DFT results

Compound & Case & Method & Remark & Arrhenius E_des for intact molecular desorption at 250 °C [eV] & log10 of the rate coefficient for molecular desorption in s⁻¹ at 150 °C & log10 of the rate coefficient for molecular desorption in s⁻¹ at 250 °C & log10 of the rate coefficient for molecular desorption in s⁻¹ at 350 °C \\
\hline
Ru (0001), bare & bis(cyclopentadienyl)ruthenium adsorbed on a full inhibitor layer of butylphosphonic acid (bound by BuPO3H2 → PC4H10O3* + ½ H2; 5.7 per nm²), 1.57 nm² cell & transition-state theory on optB88-vdW//r2SCAN+rVV10 & not checked against measurements; the reference layer relaxed to a lower form; with estimated vibrations & 0.71 & 7.8 & 9.4 & 10.5 \\